First-principles data

* rutile SnO2 (space group P42/mnm), Hg on Sn's site, in its lowest form at each charge: r2SCAN meta-GGA (remark: not checked against measurements) relaxation volume (charge 0) 4.9 Å³
* monoclinic hafnium dioxide, (Cu(i)–Sc(Hf)) defect complex, in its lowest form at each charge: r2SCAN meta-GGA (remark: not checked against measurements) relaxation volume (charge +2, Fermi level at the valence band top) 6.0 Å³, relaxation volume (charge +2, Fermi level at the conduction band bottom) 7.8 Å³, slope of the formation energy with tensile biaxial strain in the (001) plane (charge +2, Fermi level at the valence band top) -117 meV/%, slope of the formation energy with tensile strain under uniaxial stress along [100] (charge +2, Fermi level at the valence band top) -51 meV/%
* sapphire (aluminium oxide), (Zn(Al)–Si(Al)) defect complex, in its lowest form at each charge: r2SCAN meta-GGA (remark: not checked against measurements) relaxation volume (charge +1, Fermi level at the valence band top) 1.7 Å³, relaxation volume (charge +1, Fermi level at the conduction band bottom) 9.7 Å³
* C-type scandium(III) oxide, (V(O)–Zr(Sc)) defect complex, in its lowest form at each charge: DD-r2SCAN (remark: not checked against measurements) relaxation volume (charge -1, Fermi level at the valence band top) 4.0 Å³, relaxation volume (charge -1, Fermi level at the conduction band bottom) 2.6 Å³, slope of the formation energy with tensile biaxial strain in the (001) plane (charge -1, Fermi level at the valence band top, minimum over orientations) -75 meV/%, slope of the formation energy with tensile biaxial strain in the (001) plane (charge -1, Fermi level at the valence band top, maximum over orientations) -16 meV/%, slope of the formation energy with tensile strain under uniaxial stress along [110] (charge -1, Fermi level at the valence band top, minimum over orientations) -42 meV/%, slope of the formation energy with tensile strain under uniaxial stress along [110] (charge -1, Fermi level at the valence band top, maximum over orientations) -7 meV/%
* 4H-silicon carbide (space group P6_3mc), (P(C)–Mg(Si)) defect complex, in its lowest form at each charge: DD-r2SCAN (remark: the spin is unsure; not checked against measurements) relaxation volume (charge +1, Fermi level at the valence band top) 17.1 Å³, relaxation volume (charge +1, Fermi level at the conduction band bottom) 17.6 Å³, slope of the formation energy with tensile biaxial strain in the (001) plane (charge +1, Fermi level at the valence band top) -586 meV/%, slope of the formation energy with tensile strain under uniaxial stress along [100] (charge +1, Fermi level at the valence band top, minimum over orientations) -240 meV/%, slope of the formation energy with tensile strain under uniaxial stress along [100] (charge +1, Fermi level at the valence band top, maximum over orientations) -222 meV/%
* hafnon (hafnium orthosilicate), (Ti(Hf)–B(Si)) defect complex, in its lowest form at each charge: DD-r2SCAN (remark: not checked against measurements) relaxation volume (charge -1, Fermi level at the valence band top) -11.4 Å³, relaxation volume (charge -1, Fermi level at the conduction band bottom) -15.3 Å³, slope of the formation energy with tensile biaxial strain in the (001) plane (charge -1, Fermi level at the valence band top) 247 meV/%, slope of the formation energy with tensile strain under uniaxial stress along [100] (charge -1, Fermi level at the valence band top, minimum over orientations) 112 meV/%, slope of the formation energy with tensile strain under uniaxial stress along [100] (charge -1, Fermi level at the valence band top, maximum over orientations) 122 meV/%
* gallium(III) nitride, (Zn(Ga)–F(N)) defect complex, in its lowest form at each charge: HSE06 hybrid DFT (remark: not checked against measurements) relaxation volume (charge +1, Fermi level at the valence band top) 6.7 Å³, relaxation volume (charge +1, Fermi level at the conduction band bottom) 12.8 Å³, slope of the formation energy with tensile biaxial strain in the (001) plane (charge +1, Fermi level at the valence band top) -156 meV/%, slope of the formation energy with tensile strain under uniaxial stress along [100] (charge +1, Fermi level at the valence band top) -53 meV/%
* rock-salt TaC (space group Fm-3m), Zr on Ta's site next to a vacancy of Ta, in the lowest form on its migration path: r2SCAN meta-GGA (remark: a rival form or path lies close; not checked against measurements) relaxation volume 0.8 Å³
* monoclinic zirconium oxide, point defect Fe(i), in the lowest form on its migration path: HSE06 hybrid DFT (remark: a rival form or path lies close; not checked against measurements) relaxation volume (charge +3, Fermi level at the valence band top) 8.3 Å³, relaxation volume (charge +3, Fermi level at the conduction band bottom) 6.6 Å³
* β-Ga2O3 (space group C2/m), Be on Ga's site next to F on O's site, in its lowest form at each charge: r2SCAN meta-GGA (remark: not checked against measurements) relaxation volume (charge 0) -6.0 Å³, slope of the formation energy with tensile biaxial strain in the (001) plane (charge 0) 164 meV/%, slope of the formation energy with tensile strain under uniaxial stress along [100] (charge 0) 38 meV/%
* aluminum arsenide, point defect Ti(i), in the lowest form on its migration path: DFT (PBEsol) (remark: not checked against measurements) relaxation volume (charge +1, Fermi level at the valence band top) 7.0 Å³, relaxation volume (charge +1, Fermi level at the conduction band bottom) 3.3 Å³
* diamond cubic Si (space group Fd-3m), Bi on Si's site next to Te on Si's site, in its lowest form at each charge: DD-r2SCAN relaxation volume (charge +1, Fermi level at the valence band top) 26.9 Å³, relaxation volume (charge +1, Fermi level at the conduction band bottom) 24.2 Å³, slope of the formation energy with tensile biaxial strain in the (001) plane (charge +1, Fermi level at the valence band top) -210 meV/%, slope of the formation energy with tensile strain under uniaxial stress along [110] (charge +1, Fermi level at the valence band top, minimum over orientations) -118 meV/%, slope of the formation energy with tensile strain under uniaxial stress along [110] (charge +1, Fermi level at the valence band top, maximum over orientations) -79 meV/%
* aluminum nitride, (Ga(Al)–C(N)) defect complex, in its lowest form at each charge: HSE06 hybrid DFT (remark: not checked against measurements) relaxation volume (charge +1, Fermi level at the valence band top) 6.3 Å³, relaxation volume (charge +1, Fermi level at the conduction band bottom) 13.3 Å³, slope of the formation energy with tensile biaxial strain in the (001) plane (charge +1, Fermi level at the valence band top) -51 meV/%, slope of the formation energy with tensile strain under uniaxial stress along [100] (charge +1, Fermi level at the valence band top, minimum over orientations) -54 meV/%, slope of the formation energy with tensile strain under uniaxial stress along [100] (charge +1, Fermi level at the valence band top, maximum over orientations) 3 meV/%
* zinc-blende ZnS (space group F-43m), interstitial Na, in the lowest form on its migration path: DFT (PBEsol) (remark: not checked against measurements) relaxation volume (charge +1, Fermi level at the valence band top) 16.7 Å³, relaxation volume (charge +1, Fermi level at the conduction band bottom) 25.4 Å³
* palladium monosilicide (space group Pnma), rearranged defect that replaces one Pd with C: r2SCAN meta-GGA relaxation volume (192-site supercell) -0.2 Å³, distance from the defect atom to the nearest Si atom 1.85 Å, Bader charge of the C defect atom -2.85 e
* gallium(III) arsenide, (Sn(Ga)–C(As)) defect complex, in its lowest form at each charge: DD-r2SCAN relaxation volume (charge 0) -16.2 Å³, slope of the formation energy with tensile biaxial strain in the (001) plane (charge 0) 87 meV/%, slope of the formation energy with tensile strain under uniaxial stress along [110] (charge 0, minimum over orientations) 39 meV/%, slope of the formation energy with tensile strain under uniaxial stress along [110] (charge 0, maximum over orientations) 46 meV/%
* cubic boron nitride, point defect Ni(i), in the lowest form on its migration path: DFT (PBEsol) (remark: a rival form or path lies close; not checked against measurements) relaxation volume (charge +2, Fermi level at the valence band top) 14.2 Å³, relaxation volume (charge +2, Fermi level at the conduction band bottom) 15.1 Å³
* bixbyite yttrium(III) oxide, point defect Pd(i), in the lowest form on its migration path: DFT (PBEsol) (remark: a rival form or path lies close; not checked against measurements) relaxation volume (charge 0) 15.7 Å³
* nickel (space group Fm-3m), vacancy-trapped iodine, ferromagnetic, I next to 12 Ni: RPBE (remark: rough, from a coarse k-mesh) relaxation volume 10.7 Å³
* cubic indium sesquioxide, (O(i)–Ga(In)) defect complex, in its lowest form at each charge: DD-r2SCAN (remark: not checked against measurements) relaxation volume (charge 0) -0.5 Å³, slope of the formation energy with tensile biaxial strain in the (001) plane (charge 0, minimum over orientations) -16 meV/%, slope of the formation energy with tensile biaxial strain in the (001) plane (charge 0, maximum over orientations) 37 meV/%, slope of the formation energy with tensile strain under uniaxial stress along [110] (charge 0, minimum over orientations) -42 meV/%, slope of the formation energy with tensile strain under uniaxial stress along [110] (charge 0, maximum over orientations) 33 meV/%
* diamond (carbon), (H(i)–Sn(C)) defect complex, in its lowest form at each charge: DD-r2SCAN (remark: the pair may not be bound) relaxation volume (charge 0) 21.4 Å³, slope of the formation energy with tensile biaxial strain in the (001) plane (charge 0, minimum over orientations) -1191 meV/%, slope of the formation energy with tensile biaxial strain in the (001) plane (charge 0, maximum over orientations) -974 meV/%, slope of the formation energy with tensile strain under uniaxial stress along [110] (charge 0, minimum over orientations) -697 meV/%, slope of the formation energy with tensile strain under uniaxial stress along [110] (charge 0, maximum over orientations) -481 meV/%
* ordered Hf0.5Zr0.5O2 (space group Pc), (Ti(Hf)–Mg(Hf)) defect complex, an ordered alloy, in its lowest form at each charge: r2SCAN meta-GGA (remark: not checked against measurements) relaxation volume (charge 0) -2.0 Å³, slope of the formation energy with tensile biaxial strain in the (001) plane (charge 0) 30 meV/%, slope of the formation energy with tensile strain under uniaxial stress along [100] (charge 0) 16 meV/%
* cadmium telluride, (H(i)–V(Cd)) defect complex, in its lowest form at each charge: r2SCAN meta-GGA (remark: not checked against measurements) relaxation volume (charge +1, Fermi level at the valence band top) 8.7 Å³, relaxation volume (charge +1, Fermi level at the conduction band bottom) 21.5 Å³, slope of the formation energy with tensile biaxial strain in the (001) plane (charge +1, Fermi level at the valence band top, minimum over orientations) -43 meV/%, slope of the formation energy with tensile biaxial strain in the (001) plane (charge +1, Fermi level at the valence band top, maximum over orientations) 44 meV/%, slope of the formation energy with tensile strain under uniaxial stress along [110] (charge +1, Fermi level at the valence band top, minimum over orientations) -26 meV/%, slope of the formation energy with tensile strain under uniaxial stress along [110] (charge +1, Fermi level at the valence band top, maximum over orientations) 35 meV/%
* titanium monosilicide (space group Pnma), (V(Ti)–B(i)) defect complex: r2SCAN meta-GGA (remark: only metastable, as the same atoms are lower as a pair) relaxation volume (192-site supercell) -1.5 Å³, distance from the defect atom to the nearest Si atom 2.13 Å, distance from the B defect atom to the center of the vacant site 1.60 Å, Bader charge of the B defect atom -1.49 e